- MnRu4Ga3 (R-3m): r2SCAN meta-GGA (remark: not the ground state) heat of formation -0.3 eV/atom
- Sc2BiO2 (I4/mmm): r²SCAN+rVV10 volume per atom 17 Å³/atom